First-principles data

NbMoN in P4/nmm by r²SCAN → rigidity modulus 170 GPa, Young modulus 431 GPa
rhombohedral SrTi(BO₃)₂ in R-3, No. 148 by HSE → calculated bandgap energy 4.83 eV